First-principles data

(-111)-oriented monoclinic HfO2 after surface hydroxylation (2.3 × 10¹⁴ terminal and 2.3 × 10¹⁴ bridging OH groups/cm²), surface Hf atom (bonded to 6 O, and to N of the adsorbate; 1.8 Å below the adsorbate-free surface's top heavy atom; one of 2 alike) beside the adsorbed product of the step O-H* + Mo(NtBu)2(NMe2)2 → O-Mo(NtBu)2(NMe2)* + HNMe2, coverage 0.76 per nm² by r2SCAN ΔSCF on r2SCAN+rVV10 geometries (remark: its lab check passed, but had no case like this; its calibration, in a metal, may not carry over; the product may have lower forms; less sure for a transition metal in a compound) → Hf 4f7/2 BE (vs. E_vac of the adsorbate-free surface, one-point calibration to experiment) 21.35 eV